Crystal  Symmetry  Case  Functional  Remark  Result
Ge5Mg2O8Zn  P4mm, No. 99  at the lattice parameters of Mg2Sn5ZnO8  LDA  doubtful: the gap is so narrow that the bands may be crossed or inverted  calculated minimum direct band gap 1.190 eV
BCdLiN2  I-4m2, No. 119  -  HSEsol  -  incompressibility 88 GPa
magnesium cadmium zinc sulfide MgCdZn4S6  P3m1, No. 156  -  WC  -  volume per atom 21.1 A^3/atom
Ta-Ru compound TaRu2  P6422, No. 181  -  PBEsol  -  formation energy per atom -0.01 eV/atom
Pd-In-Sn compound Pd4In3Sn2  C2/m, No. 12  -  PBEsol  -  average In-site bond length (12 nearest neighbors) 3.089 Å
Ge12SiSn  R3m, No. 160  external pressure of 6 GPa  PBEsol  -  volume per atom 21.7 A^3/atom
Fe3Zn  R-3m  -  LDA  -  net magnetization 0.00 Bohr magnetons per atom
Sn3GeTe4  P2/c  -  SCAN+rVV10  -  median ħω of optical transitions 1.248 eV